Simulation summary

yttrium carbide Y$_5$C (R$\bar{3}$m, No. 166), $\mathrm{C_{i}}$ (q = 0), 24-atom cell, Y-rich by BEEF-vdW (remark: doubtful: it includes the strain energy of another functional's geometry) => formation enthalpy 0.20 eV